| Formula | Case | Functional | Remark | Result |
|---|---|---|---|---|
| InGaZnO₄ quenched into the amorphous state at 3 K ps⁻¹ | O atom (bonded to 1 In, 1 Ga and 1 Zn; 3.88 Å from the defect) at an O vacancy holding one H (charge -1; as H on metal; the missing O was bonded to 2 In and 1 Zn; nearest metals In at 1.8 Å, In at 1.8 Å, Zn at 2.0 Å, Ga at 3.0 Å and Ga at 3.4 Å) | HSE06 on r2SCAN geometries | such values missed their lab check; a learned potential made the glass; metals trap two of the electrons, and in HSE06 such forms are almost never as stable as charge +1 | ¹⁷O QCC (C_Q) 4.14 MHz |
| In-Ga-O in the amorphous phase (In:Ga at. ratio 1:1) | O atom (of a hydroxyl; neighbours In at 2.18 Å (which has 6 O), In at 2.19 Å (6 O); H at 0.981 Å; 0.98 Å from the defect) at interstitial H (charge +1; as a hydroxyl; nearest metals In at 2.7 Å, In at 2.7 Å, In at 2.7 Å, Ga at 3.0 Å and In at 3.3 Å) | HSE06 on r2SCAN geometries | such values missed their lab check; a learned potential made the glass | ¹⁷O QCC (C_Q) -5.04 MHz; electric-field-gradient (EFG) asymmetry η 0.70 |
| amorphous phase of In-Ga-Zn-O with 2:1:1 cation stoichiometry | O atom (bonded to 3 In and 1 Ga at 2.02 to 2.31 Å), quenched sample no. 1, free of defects | LAK on r2SCAN geometries | such values missed their lab check; a learned potential made the glass | ¹⁷O QCC (C_Q) 2.60 MHz |
| In-Zn-O in the amorphous phase (In:Zn at. ratio 1:5) | O atom (bonded to 1 In and 3 Zn; 3.76 Å from the defect) at an O vacancy (charge 0; the missing O was bonded to 3 In; nearest metals In at 1.8 Å, In at 1.9 Å, In at 2.3 Å, Zn at 3.1 Å and Zn at 3.2 Å) | LAK on r2SCAN geometries | such values missed their lab check; a learned potential made the glass | ¹⁷O QCC (C_Q) -2.30 MHz |
| In-Ga-O in the amorphous phase (In:Ga at. ratio 1:2) | O atom (bonded to 3 Ga at 1.91 to 1.93 Å), quenched sample no. 2, free of defects | HSE06 on r2SCAN geometries | such values missed their lab check; a learned potential made the glass | ¹⁷O QCC (C_Q) 5.81 MHz |
| amorphous phase of In-Ga-Zn-O with 1:4:1 cation stoichiometry | O atom (bonded to 4 Ga; 2.86 Å from the defect) at an O vacancy (charge +2; the missing O was bonded to 1 In and 2 Ga; nearest metals Ga at 2.1 Å, Ga at 2.3 Å, Ga at 2.5 Å, In at 2.9 Å and Ga at 2.9 Å) | DFT-r2SCAN | such values missed their lab check; a learned potential made the glass | ¹⁷O QCC (C_Q) 2.76 MHz; electric-field-gradient (EFG) asymmetry η 0.62 |
| In-Zn-O in the amorphous phase (In:Zn at. ratio 1:1) | O atom (bonded to 4 In; 2.73 Å from the defect) at interstitial H (charge -1; as H on metal; nearest metals Zn at 1.7 Å, In at 1.8 Å, In at 3.1 Å, Zn at 3.1 Å and In at 3.3 Å) | HSE06 on r2SCAN geometries | such values missed their lab check; a learned potential made the glass; usually not the lowest form at this charge; includes a lasting rearrangement of the glass | ¹⁷O QCC (C_Q) -2.72 MHz |
| amorphous phase of In-Ga-Zn-O with 1:2:1 cation stoichiometry | O atom (bonded to 1 In and 2 Zn at 1.87 to 2.06 Å), quenched sample no. 4, free of defects | DFT-r2SCAN | such values missed their lab check; a learned potential made the glass | ¹⁷O QCC (C_Q) 4.28 MHz; electric-field-gradient (EFG) asymmetry η 0.17 |